First-principles data

We ran LDA on the (110) tetragonal Mg2ZnN2 surface (I4/mmm, No. 139) (6.6 Å thick film) and found that its ionization energy is 4.55 eV.

When the (100) tetragonal HfRuNiSi2 surface (I-4m2, No. 119) (5.7 Å thick film) is calculated with r2SCAN+rVV10, the density of states within about 0.2 eV of the Fermi level is 0.729 states/eV per atom.

We ran HISS on the (001) monoclinic ScGaO3 surface (C2/c, No. 15) (7.9 Å thick film) and found that its computed band gap is 5.45 eV.

We ran HISS on the (100) tetragonal Cd4MnS4Se surface (I-4, No. 82) (13.8 Å thick film) and found that its electron affinity is 4.43 eV.

When cubic TiTaMoIr (F-43m, No. 216) is calculated with PBEsol, the lowest optical phonon at the zone centre (negative if imaginary) is 162.5 cm⁻¹.

We ran HSE06 on Sn on the Ti site in a sheet of HfZrTi2S8 (1/6 substitution) and found that its ionization energy is 6.85 eV.

We ran MS1 on H on the N site in hexagonal tricobalt nitride (P6322, No. 182) (1/6 substitution) (remark: doubtful: it includes the strain energy of another functional's geometry) and found that its substitution energy is -0.82 eV.

We ran PBEsol on a neutral missing F atom (site 2 of 3) in orthorhombic Mn3ZnF8 (C222, No. 21) (36-atom simulation cell) (remark: not the ground state) and found that its net spin moment of the cell is 44 μB and its largest spin moment on one atom is 4.377 μB.

We ran rSCAN on a sheet of C2N2H5Cl (Cmc21) (3 layers) (remark: doubtful) and found that its ionization energy is 7.75 eV.

When tetragonal LaCuNiGe2 (P4/nmm, No. 129) is calculated with r2SCAN, the lattice constant a is 4.217 Å, the lattice constant c is 9.851 Å, the density is 7.703 g/cm³, the mean distance to the nearest neighbour is 2.584 Å and the shortest distance between two atoms is 2.405 Å.

When half-Heusler MgCuSb (F-43m, No. 216) is calculated with PBEsol, the density of states within about 0.2 eV of the Fermi level is 0.146 states/eV per atom and the mean Fermi velocity is 6.965 10⁵ m/s.

When the (010) surface of Ag2SiTe3 (Cc) (19.9 Å film) is calculated with r2SCAN+D3(BJ)-ATM, the surface energy is 0.37 J/m2.

We ran r2SCAN+SOC on a neutral Cu-on-Pt antisite in HfPtPdCu (I-4m2) (32-atom cell, from the pure elements) (remark: doubtful: it includes the strain energy of another functional's geometry) and found that its formation energy is 1.67 eV.

We ran HSE06 on Au on the Cu site in stannite Cu2HgSiTe4 (1/8 substitution) and found that its substitution energy is 0.46 eV.

When Ni on the Pt site (site 2 of 5) in tetragonal CrPt12Sn3 (P4/mmm, No. 123) (1/24 substitution) is calculated with PBEsol, the density of states within about 0.4 eV of the Fermi level is 0.675 states/eV per atom, the spin polarisation near the Fermi level is 39.10 %, the net spin moment of the cell is 5.69 μB and the largest spin moment on one atom is 2.783 μB.

When the (110) monoclinic Ba5Ga2Bi5 surface (C2/m, No. 12) (4.5 Å thick film) is calculated with LDA (remark: doubtful: it includes the strain energy of another functional's geometry), the surface energy is 0.70 J/m2.

When a neutral missing Si atom (site 2 of 6) in monoclinic SnSi6 (C2/m, No. 12) (42-atom simulation cell) is calculated with LDA (remark: doubtful), the net spin moment of the cell is 0.348 μB and the largest spin moment on one atom is 0.048 μB.

We ran PBEsol on Te on the Br site (next to 2 Ca) in monoclinic Rb2CaBr4 (C2/m, No. 12) (1/20 substitution) and found that its net spin moment of the cell is 1 μB.

When a neutral I-on-Hf antisite in tetragonal Cs2HfBrI5 (I4mm, No. 107) (36-atom simulation cell) is calculated with HSE06, the computed gap between filled and empty levels is 1.028 eV, the net spin moment of the cell is 1 μB and the largest spin moment on one atom is 0.283 μB.

We ran PBEsol on the (11-20) trigonal YGa3Al2 surface (P-3m1, No. 164) (11.3 Å thick film) and found that its surface energy is 1.11 J/m2.

When Sr3ScCrO6 (R-3c) is calculated with PBEsol (remark: not the ground state; doubtful), the computed widest gap near the Fermi level is 1.380 eV.

When the (11-20) rhombohedral Hf2NbMoC4 surface (R3m, No. 160) (8.0 Å thick film) is calculated with r2SCAN+D3(BJ)+SOC (remark: doubtful: it includes the strain energy of another functional's geometry), the surface energy is 3.58 J/m2.

When MgZn3Sn2SO7 (Cm) (middle pair) is calculated with HSE06, the computed widest gap near the Fermi level is 2.767 eV, the computed gap between filled and empty levels is 2.767 eV and the interaction energy of the pair (negative for attraction) is -0.856 eV.

When the (110) orthorhombic HgZnSSe surface (P2221, No. 17) (12.2 Å thick film) is calculated with AM05, the computed smallest direct gap is 1.290 eV.